{"formula": "Ta2NbGe6", "sg": "C222, orthorhombic", "xc": "DFT (LDA)", "D(E) averaged from about 0.2 eV below to about 0.2 eV above EF [states/eV per atom]": 0.378}
{"formula": "4H-Cu", "sg": "P63/mmc", "xc": "DFT (LDA)", "D(E) averaged from about 0.2 eV below to about 0.2 eV above EF [states/eV per atom]": 0.290}
{"formula": "InSbSeTe2", "sg": "Imm2, orthorhombic", "xc": "rev-vdW-DF2", "D(E) averaged from about 0.2 eV below to about 0.2 eV above EF [states/eV per atom]": 0.476}
{"formula": "FeWS3Se", "sg": "P3m1", "xc": "DFT (LDA)", "D(E) averaged from about 0.2 eV below to about 0.2 eV above EF [states/eV per atom]": 0.521, "spin polarisation near the Fermi level [%]": -41.60, "maximum spin magnetic moment on a single atom [μB]": 1.454}
{"formula": "Fe5Co4Mn", "sg": "P4/mmm, tetragonal", "xc": "DFT-PBEsol", "D(E) averaged from about 0.2 eV below to about 0.2 eV above EF [states/eV per atom]": 0.808, "spin polarisation near the Fermi level [%]": -5.55, "maximum spin magnetic moment on a single atom [μB]": 2.818}
{"formula": "PdAu", "sg": "R-3m, rhombohedral", "case": "(0001)-plane biaxial strain: +1%", "xc": "DFT-PBE", "remark": "doubtful", "D(E) averaged from about 0.2 eV below to about 0.2 eV above EF [states/eV per atom]": 0.648}
{"formula": "TiW", "sg": "Cmmm, orthorhombic", "xc": "WC", "D(E) averaged from about 0.2 eV below to about 0.2 eV above EF [states/eV per atom]": 1.403, "mean carrier speed at the Fermi energy [10⁵ m/s]": 3.991}
{"formula": "Mn6InSb", "sg": "P-6m2", "case": "spins alternating (0001) planes", "xc": "PW91", "D(E) averaged from about 0.2 eV below to about 0.2 eV above EF [states/eV per atom]": 0.676, "spin polarisation near the Fermi level [%]": -23.25, "maximum spin magnetic moment on a single atom [μB]": 2.034}